Computed values

According to r2SCAN+rVV10, Sc₂AlNbO₇(010) (space group Cm, monoclinic) (8.9 Å thick) has an E_vac − E_VBM of 6.7 eV.
At the HSE06 hybrid DFT level, Hf₂InN(11-20) (space group R3m, rhombohedral) (9.6 Å thick) shows a calculated band-gap energy of 0.0 eV.